Computed values

Compound & Space group & Theory & Result \\
\hline
HfPd9Ag2 & P4/mmm & r2SCAN & color coordinate L* 80; a* 4; CIE 1976 b* coordinate -2; metric chroma C*ab 4 \\
Ba2F11Ti2 & P3_221 & r²SCAN+U & computed direct band gap 0.23 eV \\
Ir2PtV & Ama2 & r2SCAN & NN V–Ir separation 2.67 Å; nearest-neighbour spacing d(Ir–Ir) 2.68 Å; NN Ir–Pt separation 2.68 Å \\
Br6CdCsRh & P312 & r²SCAN+rVV10 & me* (DOS) 12 m_0; conduction-band effective DOS at 300 K 1e+21 cm⁻³; energy offset of the second conduction band from the first 0.02 eV; effective mass (holes) 9.1 m_0; m*_DOS,h 11 m_0; effective density of states in the valence band at 300 K 9.7e+20 cm⁻³ \\